DFT results

Compound; System; Functional; Remark; Bulk-based electron affinity of the surface with the higher vacuum level [eV]; Bulk-based EA of the surface with the lower E_vac [eV]
a free-standing (110) film of 8 cation layers cut from polar orthorhombic (Pca21) Hf0.5Zr0.5O2; polar axis c, Hf and Zr in alternate planes, with 3 × (O added as a peroxide) on each face per 37 Å² cell; one-shot HSE06 on r2SCAN+rVV10 orbitals and geometries; "not checked against measurements; the k-mesh can miss a band edge"; 4.07; 3.66